{"formula": "(0001)-oriented wurtzite AlN between short-circuited titanium-terminated TiN(111) electrodes", "case": "16 cation planes thick, rock-salt TiN strained to fit the film, abrupt single-domain model, planes counted from the interface that the polarization points away from", "xc": "r2SCAN+rVV10", "remark": "not checked against measurements", "N(EF) in cation plane 13 [per eV per cation]": 2.5e-05, "N(EF) in cation plane 14 [per eV per cation]": 0.00015, "N(EF) in cation plane 15 [per eV per cation]": 0.0014, "N(EF) in cation plane 16 [per eV per cation]": 0.0037}
{"formula": "ferroelectric t-BaTiO3(001) (P4mm) between (001)-oriented iridium plates with no voltage across them", "case": "16 cation planes thick, ending in TiO2 below and BaO above, fcc Ir strained to fit the film, abrupt single-domain model, polarized away from the top interface, planes counted from the interface that the polarization points away from", "xc": "r2SCAN+rVV10", "remark": "not checked against measurements", "N(EF) in cation plane 13 [per eV per cation]": 0.0040, "N(EF) in cation plane 14 [per eV per cation]": 0.36, "N(EF) in cation plane 15 [per eV per cation]": 0.0086, "N(EF) in cation plane 16 [per eV per cation]": 0.15}
{"formula": "ferroelectric t-BaTiO3(001) (P4mm) between (001)-oriented platinum plates with no voltage across them", "case": "13 cation planes thick, ending in TiO2, fcc Pt strained to fit the film, abrupt single-domain model, planes counted from the interface that the polarization points away from", "xc": "r2SCAN+rVV10", "remark": "not checked against measurements", "N(EF) in cation plane 13 [per eV per cation]": 0.18}
{"formula": "a shorted capacitor of tetragonal (P4mm) KNbO3 (001) between SrO-ended SrNbO3(001) electrodes", "case": "17 cation planes thick, ending in NbO2, cubic perovskite SrNbO3 strained to fit the film, abrupt single-domain model, planes counted from the interface that the polarization points away from", "xc": "r2SCAN+rVV10", "remark": "not checked against measurements", "N(EF) in cation plane 13 [per eV per cation]": 0.79, "N(EF) in cation plane 14 [per eV per cation]": 0.0098, "N(EF) in cation plane 15 [per eV per cation]": 0.72, "N(EF) in cation plane 16 [per eV per cation]": 0.0076, "N(EF) in cation plane 17 [per eV per cation]": 0.30}